Simulation summary

Calculations on triclinic C14H18ClNO3 (P-1) with r2SCAN+rVV10 yield an electron effective mass m* of 11.00 m0.
Calculations on monoclinic Ta2Ca4O9 (P2_1/c) with r²SCAN yield a calculated Eg (direct) of 4.52 eV and a calculated electronic band gap Eg with SOC included of 4.47 eV.
With r²SCAN, we obtain for tetragonal Pd2Ba3O7 (I4/mmm) a Ba 5p orbital occupancy per atom of 5.9, a Ba 5p-band center vs. EF (occupied states) of -10.68 eV, a Pd 4d orbital occupancy per atom of 7.9, a Pd 4d-band center vs. EF (occupied states) of -3.73 eV, an O 2p orbital occupancy per atom of 5.1 and an O 2p-band center vs. EF (occupied states) of -2.19 eV.
With r²SCAN, we obtain for Mg3Si2 (P43212) a reflectance dip wavelength of 630 nm and a reflectance at the dip of 61 %.
Calculations on K3PuSb2Te6 (C2/m) with r2SCAN+rVV10 yield a Bader partial charge averaged over K sites of 0.79 e, a Bader partial charge averaged over Pu sites of 1.61 e, a Bader partial charge averaged over Sb sites of 0.75 e and a Bader partial charge averaged over Te sites of -0.91 e.
With r²SCAN, we obtain for tetragonal Sn3GaPd4Sr2 (P-4m2) a principal component of the electric field gradient at the strontium site of 0.74 ×10²¹ V/m², an EFG asymmetry parameter η at the Sr site of 0.10, a Sr NQCC (absolute value) of 5.44 MHz, a highest ν_NQR(Sr) of 0.906 MHz, a principal component of the electric field gradient at the gallium site of -1.54 ×10²¹ V/m² and an EFG asymmetry parameter η at the Ga site of 0.00.
Calculations on tetragonal Pd3IrLa2Ge4 (P-4m2) with r²SCAN yield a CIE 1976 lightness of 75, a CIE 1976 a* coordinate of 3, a CIELAB b* of 5 and a C*ab of 6.
With r2SCAN shifted to the HSE06 gap + spin-orbit coupling, we obtain for CaPb2S3 (Immm) a n∞ of 3.22, a high-frequency relative permittivity of 10.4, a refractive index at 589 nm of 3.71, an optical birefringence (λ → ∞) of 0.386, a birefringence Δn at 589 nm of 0.400 and a photon energy at which the direct absorption coefficient reaches 1 μm⁻¹ of 1.32 eV.
Calculations on La2PbSe (I41/amd) with r2SCAN+rVV10 yield a mean atoms-in-molecules (AIM) basin volume for La of 24.6 Å3, a mean atoms-in-molecules (AIM) basin volume for Pb of 44.3 Å3 and a mean atoms-in-molecules (AIM) basin volume for Se of 35.6 Å3.
Calculations on BaHoCuTe3 (Cmcm) with HSE (remark: 4f levels left out) yield a calculated Eg (direct) of 1.45 eV, a calculated electronic band gap Eg with SOC included of 0.91 eV and a calculated lowest direct energy gap with spin–orbit effects of 1.27 eV.
Calculations on ZrCoAu (Cmcm) with r²SCAN yield a N(EF) of 0.43 per eV per atom.
With r²SCAN, we obtain for Sr4Ag2O (I4/mmm) a Bader partial charge averaged over Sr sites of 1.30 e, a Bader partial charge averaged over Ag sites of -1.82 e and a Bader partial charge averaged over O sites of -1.57 e.
With r²SCAN, we obtain for monoclinic Pt2IrB2 (C2/m) a reflectivity at 450 nm of 47 %, a reflectivity at 550 nm of 49 %, a reflectivity at 633 nm of 52 % and a reflectivity at 650 nm of 53 %.
Calculations on orthorhombic Ag5Mg7Ca (Imm2) with r²SCAN yield a principal component of the electric field gradient at the calcium site of -0.26 ×10²¹ V/m², an EFG asymmetry parameter η at the Ca site of 0.80, a Ca NQCC (absolute value) of 0.261 MHz and a highest ν_NQR(Ca) of 0.052 MHz.
Calculations on Ni12Sn3As (P4/mmm) with r²SCAN yield a CIE 1976 lightness of 84, a CIE 1976 a* coordinate of 0.00, a CIELAB b* of 12 and a C*ab of 12.
With r2SCAN+U+rVV10 shifted to the HSE06 gap, we obtain for monoclinic MnBi2Cl8 (C2/m) a photon energy at which the direct absorption coefficient reaches 1 μm⁻¹ of 3.54 eV, a calculated onset energy in excess of the band gap Eg of 0.07 eV, a photon energy at which the direct absorption coefficient reaches 10 μm⁻¹ of 4.82 eV, an α at 589 nm (direct transitions only) of 0.00 per μm and an ideal solar cell efficiency for a 0.5 μm thick absorber with direct absorption only of 0.9 %.
With r²SCAN, we obtain for Zr5In3 (Fmmm) a Bader partial charge averaged over Zr sites of 0.66 e and a Bader partial charge averaged over In sites of -1.09 e.
Calculations on orthorhombic Ba3TeS2 (Immm) with r2SCAN + spin-orbit coupling yield a r2SCAN-calculated gap including spin-orbit effects of 1.91 eV.
Calculations on triclinic Ni2CuGe4O12 (P-1) with r2SCAN+U yield an E above hull of 155 meV/atom and a theoretical density of 5.14 g/cm^3.
With r²SCAN, we obtain for PtSnTe (P213) a Te 5s orbital occupancy per atom of 1.8, a barycentre of the filled part of the Te 5s band referenced to the valence band edge Ev of -11.79 eV, a Te 5p orbital occupancy per atom of 4.2 and a barycentre of the filled part of the Te 5p band referenced to the valence band edge Ev of -3.49 eV.
Calculations on LaMg11Ni (C2/m) with r²SCAN yield a minimum Mg–Ni interatomic distance of 2.76 Å, a first-neighbor distance r(Mg–Mg) of 2.83 Å and a minimum La–Mg interatomic distance of 3.54 Å.
Calculations on rhombohedral Pb3Sb2Te2S4 (R-3m) with r²SCAN yield a r2SCAN-calculated gap in the absence of spin-orbit effects of 0.45 eV.
With r²SCAN, we obtain for monoclinic CuAgF3 (P2_1/c) a ratio of bulk modulus to shear modulus of 4.45, a longitudinal sound velocity vL of 3.95 km/s, a shear wave velocity of 1.64 km/s, a mean sound velocity vm of 1.86 km/s, a Debye temperature of 238 K and a minimum lattice thermal conductivity κ_min of 0.74 W/mK.
Calculations on triclinic SrSbS2F (P-1) with r2SCAN+rVV10 yield a ΔEf of -2.0 eV/atom.